With transition-state theory on r2SCAN+rVV10 (no better than guessing on published processes), we obtain for the initial uptake of bis(ethylcyclopentadienyl)ruthenium with no inhibitor on Cu2O(100) model of Cu native oxide (5.6 bridging OH nm⁻²) compared with the methylated amorphous SiO2 model of SiOCH (2.8 Si-CH3 nm⁻², 1.4 OH nm⁻²) (gas-phase precursor at a pressure of 10 Pa) (remark: this method missed its lab check on sticking probabilities; first steps on ideal surfaces, not a film's selectivity; one patch of a glass that a learned potential made; the limits are for a further step that takes 1 s or no time; the slab may have a lower form; this approach missed its lab check on selectivity; uptake on SiOCH may be too high; uptake on oxidised Cu may be too high) a lower-bound log₁₀ uptake-rate ratio, oxidised Cu/SiOCH, at 150 °C of 9.0 and an upper limit of log10 of the uptake rate on oxidised Cu over that on SiOCH at 150 °C of 12.9.